Simulation summary

Formula & Case & Method & Remark & Result \\
\hline
H/Si(001)-(2×1) surface & reaction CH3(g) + H* → CH4(g) (abstraction by a radical) at a surface Si atom, A_cell = 2.36 nm² & HSE06-D3(BJ)//r2SCAN+rVV10 with a ωB97M-V cluster correction & not checked against measurements & E_ads before reaction (negative = bound) -0.15 eV; reaction energy from separated reactants to separated products -1.22 eV; reaction energy ΔEr before product desorption, referenced to the separated reactants -1.37 eV; desorption energy of the gas-phase product 0.15 eV \\
initially unpassivated GaAs(110) with fluorine adsorbed to an areal density of 22.2 atoms/nm² & removal of one surface atom as AsF3(g), 1.35 nm² slab cell & rev-vdW-DF2//r2SCAN+rVV10 & not checked against measurements; a rebuilt layer, which a real surface needn't reach; an upper bound & E_rem, lowest value among the sites found, any ligands sourced from the surface 1.83 eV \\
the reaction Ti(N(CH3)2)2Cl2* → Ti(N(CH3)2)2Cl* + Cl* on Al-terminated Al3Ti(110) precovered with 17.1 H per nm² & 1.4 nm² cell & r2SCAN+rVV10//rev-vdW-DF2 & the same calculation in rev-vdW-DF2 missed its lab check on clean surfaces' barriers; the barrier may be far too high, as the path may not begin at the reactant's lowest pose; the layer rearranges into a higher form than its reference, and a lower one may exist; the search may have missed a lower arrangement of the layer; any barrier to entering the layer is left out & transition-state level on the energy profile, with the gas-phase reactant as zero -0.79 eV \\
gas-phase ion-pair formation e⁻ + PtCp2 → PtCp⁺ + Cp⁻ + e⁻ & - & ωB97M-V//ωB97X-D3(BJ) & not checked against measurements; a ground state's spin is unsure & minimum energy thermochemically required for the reaction at 0 K 8.65 eV \\
C on O's site with added H near the interface of amorphous HfO2 on amorphous In3GaZn2O8 & 6.4 Å into the amorphous In3GaZn2O8 from interface 2 & r²SCAN & one site in one model; one charge is only metastable; the glass itself may hold the carrier; the passivant doesn't stay bonded at the defect; includes a wider rearrangement of the stack; the same calculation in HSE06 missed its lab check & ε(+7/+5) − E_VBM, a-In₃GaZn₂O₈ 1.56 eV \\
the reaction SiClF3* → SiClF2* + F* on Mo/Si-terminated tetragonal MoSi2(110) & - & r2SCAN+rVV10//rev-vdW-DF2 & not checked against measurements & surface reaction energy ΔE, each adsorbate in its own cell -0.44 eV \\
GaN(0001), with NH2 on three in four of the top Ga atoms and NH3 on the rest, after adsorbing 7.6 HF per nm² & 1.05 nm² cell & r2SCAN+rVV10 & the polar slab has an unscreened field & valence band maximum of the slab's upper half relative to vacuum -5.69 eV; CBM of the slab's upper half vs. vacuum -2.34 eV \\
amorphous Ga-Zn-O with Ga:Zn = 5:1 & Ga atom (bonded to 4 O at 1.83 to 1.87 Å) (the 3rd highest in coupling of 3 such), no defects, quench #4 & r2SCAN with semicore states & such values missed their lab check; a learned potential made the glass & ⁷¹Ga quadrupole coupling constant (C_Q) -18.3 MHz \\
Ni at the Rh(111)/TiN(111) coincidence interface with N-terminated TiN & interfacial solute density of one atom per 1.00 nm², 16:13 surface cells in coincidence at 13.9°, TiN side strained by -0.4% and -0.4% & r²SCAN & not checked against measurements; an idealized interface, with no sites tried inside the TiN; the host has moments that may be an artifact & ΔE_seg (free surface) for a solute moving from a bulk Rh substitutional site onto the TiN fracture surface, negative if bound -0.28 eV \\
model 4 of SiO₂ on polar 4H-SiC surfaces & added O atom (bonded to 3 Si at 1.78 to 1.85 Å; 1.5 Å into the 4H-SiC from the interface at the Si face (0001) of 4H-SiC) at a regular C-C bond with added O (charge +2; 0.9 Å into the 4H-SiC from the interface at the Si face (0001) of 4H-SiC) in a stack & r2SCAN ΔSCF on HSE06 geometries & atoms' shifts narrowly missed their lab check; one small model of the interface; atoms move off their sites; the passivant doesn't stay bonded at the defect; a bond of the stack has broken; the named bond stays whole, and another breaks; includes this model's interface dipole & O 1s BE shift (reference: mean peak position inside the amorphous SiO₂, defect absent) 1.57 eV \\
amorphous Ga-Zn oxide (Ga:Zn = 1:2) & O atom (bonded to 4 Zn at 1.91 to 1.99 Å), defect-free, quenched sample 3 & LAK on r2SCAN geometries & such values missed their lab check; a learned potential made the glass & nuclear quadrupole coupling constant C_Q of ¹⁷O 1.60 MHz \\
amorphous Ga-Zn-O with Ga:Zn = 2:1 & O atom (bonded to 2 Ga and 1 Zn; 3.52 Å from the defect) at interstitial H (charge -1; as a hydroxyl; nearest metals Zn at 2.3 Å, Ga at 2.5 Å, Ga at 3.1 Å, Zn at 3.4 Å and Ga at 3.4 Å) & HSE06 on r2SCAN geometries & such values missed their lab check; a learned potential made the glass; metals trap two of the electrons & nuclear quadrupole coupling constant C_Q of ¹⁷O 5.62 MHz \\
orthorhombic (Pca2_1) ZrO₂(001) ferroelectric capacitor with W(110) electrodes at zero bias & 8 cation planes thick, bcc W strained to fit the film, abrupt single-domain model, polarization counted from cubic fluorite, with 1/2 O removed and 1/2 F added for each outermost cation at its top interface, polarized away from the top interface & r2SCAN+rVV10 & not checked against measurements & zero-field Pz of the mid-film structure (cubic fluorite reference) 58.9 μC/cm²; displacement field D in the middle of the film 60.3 μC/cm²; out-of-plane strain at the film center relative to bulk with the same in-plane lattice parameters -0.3 %; mean out-of-plane polar cation–anion displacement δz in the bulk crystal 0.29 Å \\
α-cristobalite SiO2(101) with 4.9 single silanols per nm² & band of the Hf-O stretch of O bonded to C and Hf (mixed with the O-C stretch of CH3 bonded to O; 2 modes per cell) at the reacting site before the step O-Hf(OMe)3* → O-HfH(OMe)2* + H2C=O (earlier: Hf(OMe)4 monomer binds at O-H and loses OMe as MeOH), 1.6 nm² cell & rev-vdW-DF2 & - & mean length of the bonds involved in the stretch 1.963 Å \\
Ge(111), with one H on each top Ge atom & etch step (*Ge)SiH(OH)2 + HF(g) → *GeH + SiHF(OH)2(g) (HF breaking the last Si-Ge back bond), 1.25 nm² cell & r2SCAN+rVV10 & - & Si-F distance at the transition state (a bond that the reaction forms) 2.08 Å; Ge-H distance at the transition state (a bond that the reaction forms) 1.78 Å; fluorine–hydrogen separation in the transition state for the bond that breaks 1.25 Å; silicon–germanium separation in the transition state for the bond that breaks 2.75 Å; lower limit on the imaginary-mode frequency νi at the saddle point 853 cm⁻¹ \\
hydroxylated monoclinic HfO2(001), with 7.6 bridging OH per nm² & reaction O-H* + TiCl4 → O-TiCl3* + HCl (first ligand exchange), 1.06 nm² cell & r2SCAN+rVV10 & this method missed its lab check on barriers; a lower path may exist & forward barrier from the adsorbed state 1.61 eV; energy of the transition state with respect to the infinitely separated reactants -0.59 eV; Eb,rev from an intermediate state 1.53 eV \\